Crystal, System, Functional, Remark, Result
K on Cu's site in amorphous Cu50Ta50, mean over sites, PBEsol on r2SCAN geometries, not checked against measurements; a learned potential made the glass; only 2 sites gave a value, substitution energy with bulk K and bulk Cu as reference states 5.03 eV
Sc in place of one W atom 4.4 Å below the W(110) surface, -, r2SCAN+rVV10 on rescaled rev-vdW-DF2 geometries, the same calculation in rev-vdW-DF2 missed its lab check on pure metals, Sc_W defect formation energy with chemical potentials from solid Sc and solid W 0.19 eV
Ga_Si defect 3.3 Å beneath the Ni/Si-terminated (010) surface of NiSi, axes b < a < c, r2SCAN+rVV10 on rescaled rev-vdW-DF2 geometries, the same calculation in rev-vdW-DF2 missed its lab check on pure metals, E_form(Ga_Si) with respect to GaH3(g) − 3/2 H2(g) and solid Si -1.32 eV; ΔE_seg (this site minus the equivalent site at 5.0 Å depth) -0.04 eV
Ni in place of one Ti atom 2.2 Å below the TiN(100) surface, -, r2SCAN+rVV10 on rescaled rev-vdW-DF2 geometries, the same calculation in rev-vdW-DF2 missed its lab check on pure metals, energy change on replacing one Ti with Ni (solid Ti and ferromagnetic solid Ni reservoirs) 4.07 eV; ΔE_seg (this site minus the equivalent site at 4.2 Å depth) -0.43 eV
Sc in place of one Cu atom 2.1 Å below the Cu(111) surface, -, BEEF-vdW on rescaled rev-vdW-DF2 geometries, the same calculation in rev-vdW-DF2 missed its lab check on pure metals, Sc_Cu defect formation energy with chemical potentials from solid Sc and solid Cu -0.32 eV; ΔE_seg (this site minus the equivalent site at 4.1 Å depth) -0.09 eV
substitutional In at a top-layer Co site of the Co/Si-terminated CoSi2(110) surface, In relaxes off the site, r2SCAN+rVV10 on rescaled rev-vdW-DF2 geometries, the same calculation in rev-vdW-DF2 missed its lab check on pure metals, "E_sub (In from InH3(g) − 3/2 H2(g), Co to FM bulk Co) -1.55 eV; ΔE_seg (this site minus the equivalent site at 3.8 Å depth) -3.31 eV"
one Ir atom replacing one Si atom 0.4 Å under the Si-terminated (10-12) face of TaSi2, -, BEEF-vdW on rescaled rev-vdW-DF2 geometries, the same calculation in rev-vdW-DF2 missed its lab check on pure metals, Ir_Si defect formation energy with chemical potentials from solid Ir and solid Si 0.83 eV; ΔE_seg (this site minus the equivalent site at 4.2 Å depth) -0.43 eV
one Mg atom replacing one Sc atom 4.8 Å under the Sc-terminated (010) face of ScSi, axes c < a < b, RPBE on rescaled rev-vdW-DF2 geometries, "the same calculation in rev-vdW-DF2 missed its lab check on pure metals; run without spin, though it may be magnetic", Mg_Sc defect formation energy with chemical potentials from solid Mg and solid Sc 1.66 eV
W in place of one Al atom 5.7 Å below the Al-terminated NiAl(100) surface, -, r2SCAN+rVV10 on rescaled rev-vdW-DF2 geometries, the same calculation in rev-vdW-DF2 missed its lab check on pure metals; the clean slab may be magnetic, W_Al defect formation energy with chemical potentials from solid W and solid Al 2.68 eV
Sb substituted for one N atom 0.8 Å below the N-terminated ε-TaN(10-11) surface, Sb relaxes off the site, BEEF-vdW on rescaled rev-vdW-DF2 geometries, the same calculation in rev-vdW-DF2 missed its lab check on pure metals, "replacement energy of N by Sb (Sb from SbH3 gas − 3/2 H2, N to NH3 gas − 3/2 H2) -0.56 eV; ΔE_seg (this site minus the equivalent site at 4.8 Å depth) -8.82 eV"
Nb substituting for one Si atom in the outermost layer of the Ru/Si-terminated CsCl-type RuSi(110) surface, -, RPBE on rescaled rev-vdW-DF2 geometries, the same calculation in rev-vdW-DF2 missed its lab check on pure metals, Nb_Si defect formation energy with chemical potentials from solid Nb and solid Si 0.51 eV; ΔE_seg (this site minus the equivalent site at 4.2 Å depth) -0.08 eV
stepped Mo(321) with one Mo atom at a depth of 0.7 Å replaced by Sc, -, r2SCAN+rVV10 on rescaled rev-vdW-DF2 geometries, the same calculation in rev-vdW-DF2 missed its lab check on pure metals, Sc_Mo defect formation energy with chemical potentials from solid Sc and solid Mo -1.13 eV; ΔE_seg (this site minus the equivalent site at 4.0 Å depth) -1.06 eV